Task: estimate the DFT-PBEsol result for C3 Ge4 Si6 Sn1 (#8).
Answer: near-Fermi-level density of states (DOS, window half-width ≈ 0.4 eV) 0.189 states/eV per atom

Task: estimate the BEEF-vdW result for Ag1 La1 Sb1 (#194) (on the lattice of LaCuSb).
Answer: near-Fermi-level density of states (DOS, window half-width ≈ 0.4 eV) 0.250 states/eV per atom